DFT results

HSE06, with r2SCAN's spin-orbit correction run on AgZn2InTe4 (I-4, No. 82), light: sun, lifetime: 1, gap: HSE06, bands: semilocal finished: calculated band gap Eg in the photovoltaic cell = 1.11 eV